clean (111) surface of Cu₂O, surface Cu atom (bonded to 2 O; 0.7 Å below the surface's top heavy atom; one of 12 alike) by HSE06 ΔSCF on r²SCAN+rVV10 geometries (remark: its lab check passed, but had no case like this; another termination may be more stable; the surface is metastable, as it has a lower form; less sure, as electrons probably drifted into a level that the hole pulls down; less sure for a transition metal in a compound) => Cu 2p3/2 BE shift from the substrate signal 0.31 eV